First-principles data

formula & symmetry & system & functional & remark & density of states N(E) averaged over approximately E$_F$ ± 0.4 eV [states/eV per atom] \\
\hline
GeSiC & No. 164 & neutral Si$_{\mathrm{C}}$, 24-atom cell & r²SCAN & - & 0.084 \\
Mo$_3$Al$_2$C & No. 213 & Pt$_{\mathrm{Al}}$, 12.5% Pt & rev-vdW-DF2 & doubtful: the cells may differ in a second way, such as a distortion that only some of them made, so their differences needn't come from the stated change & 0.625 \\
Y$_6$ZrO$_{12}$ & No. 148 & neutral Va$_{\mathrm{O}}$ (next to 3 Y and 1 Zr), 38-atom cell & HISS & - & 0.498 \\
CaPt4Au8 & C2/m & - & HSE & - & 0.330 \\
Zn$_3$Al & No. 123 & neutral Va$_{\mathrm{Zn}}$ (next to 4 Al and 8 Zn), 32-atom cell & DFT-LDA & doubtful & 0.283 \\
Hf$_5$TiC$_3$N$_3$ & No. 156 & neutral Va$_{\mathrm{N}}$ (site 1 of 3), 36-atom cell & HSE & - & 0.221 \\
Ti$_3$Ni$_2$Au$_3$ & No. 189 & Pt$_{\mathrm{Au}}$, 1 in 9 & r²SCAN+rVV10 & - & 0.760 \\
TiMo$_3$Se$_5$Te$_3$ & No. 1 & neutral Va$_{\mathrm{Mo}}$ (site 1 of 3), 24-atom cell & r²SCAN+rVV10 & - & 0.633 \\